Simulation summary

When Pd7InAs2 in I4/mmm is calculated with r2SCAN meta-GGA (remark: metallic, and in good metals electrons carry most of the heat), the bulk-to-shear modulus ratio is 3.70, the longitudinal elastic wave velocity (v$_l$) is 4.52 km/s, the shear sound velocity is 2.02 km/s, the Debye-averaged speed of sound is 2.28 km/s, the Debye temperature (Θ$_D$) is 267 K and the lower limit of lattice thermal conductivity is 0.74 W/(m·K). When hexagonal LaCuZn$_4$ in P$\bar{6}$m2 is calculated with r2SCAN meta-GGA (remark: metallic, and in good metals electrons carry most of the heat), the bulk-to-shear modulus ratio is 2.05, the longitudinal elastic wave velocity (v$_l$) is 4.40 km/s, the shear sound velocity is 2.39 km/s, the Debye-averaged speed of sound is 2.67 km/s, the Debye temperature (Θ$_D$) is 307 K and the lower limit of lattice thermal conductivity is 0.76 W/(m·K).